Simulation summary

MS0 run on Ag2Pd9Fe (P4/mmm), neutral vacant silver site, 24-atom cell finished: electronic DOS in a window of about ±0.4 eV centered on the Fermi energy = 0.838 states/eV per atom, DOS spin polarization near EF = -20.39 %, net spin magnetic moment per cell = 12.17 μB, largest local magnetic moment (spin contribution) = 3.544 μB
r2SCAN+SOC run on Y3ZrAs4 (Cmmm), Bi substituting for As (next to 4 Y and 2 Zr), 1 in 16 finished: electronic DOS in a window of about ±0.4 eV centered on the Fermi energy = 0.259 states/eV per atom
WC run on Sn2Co2Ca (I4/mmm), (101)-oriented surface, 11.7 Å film finished: electronic DOS in a window of about ±0.2 eV centered on the Fermi energy = 0.908 states/eV per atom
PBEsol run on FeNi3P2 (C2/c), neutral Ni vacancy (6-fold site), 24-atom cell finished: electronic DOS in a window of about ±0.4 eV centered on the Fermi energy = 0.509 states/eV per atom
r²SCAN run on La3SO3 (R-3), neutral copper in an interstitial position, 28-atom cell finished: net spin magnetic moment per cell = 1 μB, largest local magnetic moment (spin contribution) = 0.208 μB
PBEsol run on BeZn3SeTe3 (Cm), (010) surface, 10.3 Å film finished: E_vac − E_VBM = 5.33 eV
PBEsol run on Ga4Pt6CaSr (P6/mmm) finished: bulk elastic modulus = 148 GPa
PBEsol+DMFT run on WNb2TaC3 (R3m), neutral vacant tantalum site, 28-atom cell finished: largest lasting magnetic moment of any d shell in the paramagnetic regime = 0.106 μB, maximum equal-time d-shell moment = 1.696 μB
r²SCAN run on Ta4Ba3O12 (Im-3m) finished: electronic DOS in a window of about ±0.4 eV centered on the Fermi energy = 0.178 states/eV per atom
r²SCAN run on MoScO2 (R-3m), (10-10)-oriented surface, 8.7 Å film (remark: doubtful: the cells may differ in a second way, such as a distortion that only some of them made, so their differences needn't come from the stated change) finished: surface formation energy = 0.77 J m⁻²
MACE-MPA-0 (machine-learned potential) run on CuAgCs2Br6 (I4/mmm), (100)-oriented surface, 14.8 Å film finished: surface formation energy = 0.08 J m⁻²
DSH run on Na6S2O9 (I4/mmm), neutral vacant oxygen site (6-fold site), 34-atom cell finished: computed HOMO-LUMO gap = 4.162 eV